Compound & Case & Method & Remark & Result \\
\hline
La,Al-codoped polar orthorhombic (Pca2_1) ZrO2 with La on 3.12% and Al on 3.12% of the cation sites and compensating vacancies on 1.56% of the O sites & stress-free, one SQS (Zr30LaAlO63), homogeneous switching, polar layers become spacers and spacers become polar & LDA & not checked against measurements & energy of the switched state referenced to the as-built state, dopants staying on the same sites 18.5 meV per formula unit; c-axis spontaneous polarization, half the polarization change on switching 49.9 μC/cm² \\
polar Pca2₁ Hf0.5Zr0.5O2 containing Mg on 3.12% of cation sites together with compensating O-site vacancies on 1.56% of O sites & biaxially strained (+1%) (111) film, single Zr16Hf15MgO63 SQS, coherent polarization reversal by exchange of the polar and nonpolar spacer layers & r2SCAN+rVV10 & not checked against measurements & energy of the switched state referenced to the as-built state, dopants staying on the same sites 14.9 meV per formula unit; c-axis spontaneous polarization, half the polarization change on switching 48.2 μC/cm²; spontaneous polarization along the film normal 27.8 μC/cm² \\
polar orthorhombic (Pca21) ZrO2 with Sc on 6.25% of the cation sites and compensating vacancies on 1.56% of the O sites & (001) film at +3% biaxial strain, one quasi-random Zr30Sc2O63 cell, uniform polarization reversal with the polar and spacer layers swapping roles & r2SCAN+rVV10 & not checked against measurements & energy of the switched state referenced to the as-built state, dopants staying on the same sites 3.4 meV per formula unit; c-axis spontaneous polarization, half the polarization change on switching 36.2 μC/cm² \\
Gd,Ti-codoped polar orthorhombic (Pca2_1) HfO2 with Gd on 6.25% and Ti on 3.12% of the cation sites and compensating vacancies on 1.56% of the O sites & stress-free, one SQS (Hf29Gd2TiO63), homogeneous switching, polar layers become spacers and spacers become polar & r2SCAN+rVV10 & not checked against measurements & energy of the switched state referenced to the as-built state, dopants staying on the same sites 6.8 meV per formula unit; c-axis spontaneous polarization, half the polarization change on switching 49.4 μC/cm² \\